Simulation summary

AgNO2 (Imm2), +1.2% uniaxial strain parallel to [100] by rVV10 (remark: without LO-TO splitting) => highest-frequency Γ mode without LO–TO splitting 1232 cm-1
Pd2GeSi (Pmc21), applied [001]–[100] shear of +1.8% by PBE+SOC => average DOS within approximately ±0.2 eV of the Fermi level 0.281 states/eV per atom
H2HgSnO4 (Pmc21) by HSE06@PBE => theoretical bandgap energy 1.72 eV
NaGdGa6 (P4/mmm), -4.5% biaxial strain in the (110) plane by DFT (PBE) => net magnetic moment μ 0.88 μ_B/atom
RbLiTa2O6 (P4/mmm) by HSE06@PBE => theoretical bandgap energy 3.98 eV
InAlPSb (Pmm2), (010) biaxial strain, ε = +1.5% by GW (G₀W₀@PBE) => theoretical lowest direct bandgap 0.756 eV
Na5LiF6 (P-3m1) by SevenNet-0 (machine-learned potential) => atomic volume 12.2 Å³/atom
La2ScAlO6 (C2/m), (100) biaxial strain, ε = -1.5% by HSE06 hybrid DFT => theoretical bandgap energy 5.66 eV
NaBi2NbO6 (P4mm) by SevenNet-l3i5 (machine-learned potential) => atomic volume 15.2 Å³/atom
ScInN2 (R-3m), at 4 GPa by DFT (PBE) => theoretical bandgap energy 1.89 eV
Mg2CdZnO4 (P4/mmm), (001) biaxial strain, ε = -1.5% by DFT (PBEsol) => relative change in the (001) interplanar spacing 1.403 %
Na4Cl3Br (I4/mmm) by MACE-MPA-0+D3(BJ) (machine-learned potential) => Voigt–Reuss–Hill shear modulus 15.46 GPa, Young's modulus (Voigt–Reuss–Hill average) 38.05 GPa, c11 52.76 GPa, c12 8.46 GPa, c13 8.72 GPa, c33 54.43 GPa
YGe2SbTe5 (P3m1), +1.6% uniaxial strain parallel to [0001] by HSE06@PBE => theoretical bandgap energy 0.83 eV
ZrTiNbN3 (I4mm) by DFT (PBE) => atomic volume 10.9 Å³/atom
Sr2HfPbO6 (P4/mmm) by r2SCAN meta-GGA => electron effective mass 0.24 m0
1T-HfSe2 (P-3m1) by rVV10 => theoretical bandgap energy 0.27 eV; vs experiment: band gap 1.13 eV (n-type)
GeBi2Te4, sheet by vdW-DF => conduction band minimum below the vacuum level 4.01 eV
In3BN4 (P3m1) by DFT-LDA => direction-averaged hole mass m_h (harmonic mean) 0.154 m0
Ga2Al2SbPAs2 (Aem2) by DFT (PBEsol) => direction-averaged hole mass m_h (harmonic mean) 0.163 m0
Ge2In2STe4 (Cm), pressure: 4 GPa by DFT-LDA => theoretical bandgap energy 0.00 eV
FeCoNi2 (Pmmm) by DFT (PBEsol) (remark: doubtful) => net magnetic moment μ 1.39 μ_B/atom
LuScSi2O7 (C2) by PBE0 => theoretical bandgap energy 7.40 eV
CdZnSSe (P3m1), -3.6% uniaxial strain parallel to [0001] by DFT-LDA => atomic volume 22.6 Å³/atom
ScZnInO4 (R3m) by mBJ => electron effective mass 0.40 m0
TaMoSi2 (R-3m) by r2SCAN meta-GGA => atomic volume 16.2 Å³/atom
YIn2AlN4 (I4/mmm) by DFT (PBE) (remark: without LO-TO splitting) => highest-frequency Γ mode without LO–TO splitting 578 cm-1
A-type Y2O3 by HSE06 hybrid DFT => theoretical lowest direct bandgap 5.911 eV; vs experiment: Y2O3 (cubic, Ia-3): band gap 5.6 eV
Sr2TiNbO6 (P4/mmm), (001) biaxial strain, ε = -3% by DFT (PBE) => unit cell dimension a 3.887 Å, lattice parameter c 8.157 Å, crystallographic density D_x 5.551 g cm⁻³, mean nearest-neighbour distance 2.117 Å, distance from strontium to the closest atom in its first coordination shell 2.723 Å, distance from strontium to the furthest atom in its first coordination sphere 2.914 Å
TaWMoAs3 (P3m1) by DFT (PBEsol) => atomic volume 16.3 Å³/atom
Fe2Co3Ag3 (P4mm) by r2SCAN+rVV10 (remark: doubtful) => near-E_F spin polarization -67.02 %
Ge2S3Se (P3m1) by PET-OMAD-S (machine-learned potential) (remark: doubtful: it includes the strain energy of another functional's geometry) => formation energy per atom -0.25 eV per atom
SnS2, free-standing 2D crystal, both in-plane lattice constants changed by +1.5% by PBE+D3(BJ) (remark: without LO-TO splitting) => highest-frequency Γ mode without LO–TO splitting 349 cm-1